DFT results

Formula & System & Theory & Remark & Initial-state O 1s binding-energy shift (relative to its element's mean in the defect-free film) [eV] & Initial-state O 1s binding-energy shift (relative to the same atom without the defect) [eV] \\
\hline
low-density amorphous InGaZnO$_4$ (4.75 g/cm³) & O atom (bonded to 1 In and 2 Zn; 2.87 Å from the defect) at an O vacancy (charge 0; the missing O was bonded to 1 Ga and 2 Zn; nearest metals Ga at 1.5 Å, Zn at 1.7 Å, Zn at 2.8 Å, In at 3.1 Å and Ga at 3.6 Å) & r2SCAN & not checked against measurements; a learned potential made the glass; with the core hole its sign may differ & -0.35 & 0.20 \\
amorphous In-Zn oxide (In:Zn = 1:5) & O atom (bonded to 2 In and 2 Zn; 3.77 Å from the defect) at an O vacancy holding two H (charge +2; as one H on metal and a hydroxyl; the missing O was bonded to 1 In and 3 Zn; nearest metals Zn at 1.9 Å, Zn at 2.2 Å, In at 2.3 Å, Zn at 2.8 Å and Zn at 3.1 Å) & r2SCAN & not checked against measurements; a learned potential made the glass; without the cell's charged background, about 0.2 eV higher per unit of positive charge; with the core hole its sign may differ & 0.01 & 0.04 \\
am-Ga$_2$O$_3$ & O atom (bonded to 3 Ga; 2.39 Å from the defect) at interstitial H (charge -1; as H on metal; nearest metals Ga at 1.6 Å, Ga at 1.9 Å, Ga at 2.8 Å, Ga at 2.9 Å and Ga at 2.9 Å) & r2SCAN & not checked against measurements; a learned potential made the glass; usually not the lowest form at this charge; without the cell's charged background, about 0.2 eV higher per unit of positive charge; with the core hole its sign may differ & 0.50 & -0.25 \\
amorphous mixed oxide of indium, gallium and zinc in the atomic proportions 4:1:1 & O atom (bonded to 2 In and 2 Zn; 2.76 Å from the defect) at interstitial H (charge -1; as a hydroxyl; nearest metals In at 2.5 Å, Zn at 2.6 Å, In at 2.7 Å, In at 2.7 Å and In at 3.0 Å) & r2SCAN & not checked against measurements; a learned potential made the glass; it may ionize in a larger cell; metals trap two of the electrons, and in HSE06 such forms are almost never as stable as charge +1; without the cell's charged background, about 0.2 eV higher per unit of positive charge; with the core hole its sign may differ & -0.55 & -0.27 \\
amorphous mixed oxide of indium, gallium and zinc in the atomic proportions 2:1:1 & O atom (bonded to 1 In and 2 Ga; 3.28 Å from the defect) at an O vacancy holding one H (charge +1; as H on metal; the missing O was bonded to 2 Ga and 1 Zn; nearest metals Ga at 1.9 Å, Zn at 1.9 Å, Ga at 2.4 Å, Ga at 2.4 Å and Ga at 3.4 Å) & r2SCAN & not checked against measurements; a learned potential made the glass; without the cell's charged background, about 0.2 eV higher per unit of positive charge; with the core hole its sign may differ & -0.05 & 0.11 \\
amorphous mixed oxide of indium, gallium and zinc in the atomic proportions 5:1:6 & O atom (bonded to 1 In and 2 Zn; to 2 In and 2 Zn without the defect; 2.96 Å from the defect) at an O vacancy (charge +2; the missing O was bonded to 1 In, 1 Ga and 1 Zn; nearest metals Zn at 2.4 Å, Ga at 2.7 Å, In at 2.8 Å, Zn at 3.2 Å and Zn at 3.3 Å) & r2SCAN & not checked against measurements; a learned potential made the glass; without the cell's charged background, about 0.2 eV higher per unit of positive charge; with the core hole its sign may differ & 0.05 & -0.12 \\
amorphous In-Ga-Zn oxide (In:Ga:Zn = 3:1:2) & O atom (bonded to 3 In and 1 Zn; 3.71 Å from the defect) at an O vacancy holding two H (charge +2; as one H on metal and a hydroxyl; the missing O was bonded to 4 In; nearest metals In at 2.0 Å, In at 2.2 Å, In at 2.3 Å, In at 2.5 Å and Ga at 3.5 Å) & r2SCAN & not checked against measurements; a learned potential made the glass; includes a lasting rearrangement of the glass; without the cell's charged background, about 0.2 eV higher per unit of positive charge; with the core hole its sign may differ & 0.14 & 0.12 \\
amorphous mixed oxide of indium, gallium and zinc in the atomic proportions 2:1:2 & O atom (bonded to 1 In, 1 Ga and 1 Zn; 3.37 Å from the defect) at an O vacancy (charge 0; the missing O was bonded to 3 In and 1 Ga; nearest metals Ga at 1.6 Å, In at 1.9 Å, In at 2.4 Å, In at 2.4 Å and Ga at 3.5 Å) & r2SCAN & not checked against measurements; a learned potential made the glass; with the core hole its sign may differ & -0.35 & 0.17 \\
amorphous In-Ga oxide (In:Ga = 1:1) & O atom (bonded to 1 In and 2 Ga; 2.76 Å from the defect) at an O vacancy holding one H (charge -1; as H on metal; the missing O was bonded to 3 In; nearest metals In at 1.6 Å, In at 2.1 Å, Ga at 3.1 Å, In at 3.5 Å and In at 3.6 Å) & r2SCAN & not checked against measurements; a learned potential made the glass; it may ionize in a larger cell; metals trap two of the electrons, and in HSE06 such forms are almost never as stable as charge +1; without the cell's charged background, about 0.2 eV higher per unit of positive charge; with the core hole its sign may differ & 0.54 & 0.20 \\
amorphous indium gallium oxide with an atomic In:Ga ratio of 1:2 & O atom (bonded to 2 In and 1 Ga; 3.87 Å from the defect) at an O vacancy (charge +2; the missing O was bonded to 1 In and 2 Ga; nearest metals In at 1.9 Å, Ga at 2.0 Å, Ga at 2.1 Å, In at 3.3 Å and In at 3.4 Å) & r2SCAN & not checked against measurements; a learned potential made the glass; includes a lasting rearrangement of the glass; without the cell's charged background, about 0.2 eV higher per unit of positive charge; with the core hole its sign may differ & -0.09 & 0.25 \\
amorphous mixed oxide of indium, gallium and zinc in the atomic proportions 1:3:6 & O atom (bonded to 1 Ga and 2 Zn; 3.09 Å from the defect) at interstitial H (charge +1; as a hydroxyl; nearest metals Zn at 2.4 Å, Ga at 2.5 Å, Zn at 2.6 Å, Zn at 2.8 Å and Zn at 2.9 Å) & r2SCAN & not checked against measurements; a learned potential made the glass; without the cell's charged background, about 0.2 eV higher per unit of positive charge; with the core hole its sign may differ & -0.07 & 0.02 \\
amorphous mixed oxide of indium, gallium and zinc in the atomic proportions 1:2:1 & O atom (bonded to 1 In, 1 Ga and 1 Zn; to 1 In, 1 Ga and 2 Zn without the defect; 3.92 Å from the defect) at an O vacancy holding two H (charge 0; as two H on metals; the missing O was bonded to 1 In, 2 Ga and 1 Zn; nearest metals Ga at 1.8 Å, Ga at 2.1 Å, In at 2.1 Å, Zn at 2.6 Å and Zn at 3.6 Å) & r2SCAN & not checked against measurements; a learned potential made the glass; with the core hole its sign may differ & -0.19 & -0.20 \\
amorphous indium gallium oxide with an atomic In:Ga ratio of 1:5 & O atom (bonded to 1 In and 2 Ga; 2.48 Å from the defect) at interstitial H (charge -1; as H on metal; nearest metals Ga at 1.7 Å, In at 2.3 Å, Ga at 2.5 Å, In at 2.8 Å and In at 3.1 Å) & r2SCAN & not checked against measurements; a learned potential made the glass; usually not the lowest form at this charge; without the cell's charged background, about 0.2 eV higher per unit of positive charge; with the core hole its sign may differ & -0.23 & -0.21 \\
amorphous mixed oxide of indium, gallium and zinc in the atomic proportions 10:1:1 & O atom (bonded to 4 In; 2.74 Å from the defect) at an O vacancy (charge 0; the missing O was bonded to 3 In; nearest metals In at 2.0 Å, In at 2.1 Å, In at 2.3 Å, In at 2.9 Å and Zn at 3.2 Å) & r2SCAN & not checked against measurements; a learned potential made the glass; it may ionize in a larger cell; with the core hole its sign may differ & 0.20 & 0.02 \\
amorphous mixed oxide of indium, gallium and zinc in the atomic proportions 1:4:1 & O atom (bonded to 2 Ga and 1 Zn; 3.31 Å from the defect) at an O vacancy holding two H (charge +2; as one H on metal and a hydroxyl; the missing O was bonded to 3 Ga; nearest metals Ga at 1.8 Å, Ga at 2.4 Å, Ga at 2.8 Å, Ga at 2.9 Å and Ga at 3.1 Å) & r2SCAN & not checked against measurements; a learned potential made the glass; without the cell's charged background, about 0.2 eV higher per unit of positive charge; with the core hole its sign may differ & -0.36 & 0.00 \\
amorphous gallium zinc oxide with an atomic Ga:Zn ratio of 1:5 & O atom (bonded to 2 Ga and 2 Zn; 3.59 Å from the defect) at interstitial H (charge +1; as a hydroxyl; nearest metals Zn at 2.6 Å, Zn at 2.7 Å, Zn at 2.8 Å, Zn at 3.0 Å and Zn at 3.0 Å) & r2SCAN & not checked against measurements; a learned potential made the glass; includes a lasting rearrangement of the glass; without the cell's charged background, about 0.2 eV higher per unit of positive charge; with the core hole its sign may differ & 1.09 & -0.05 \\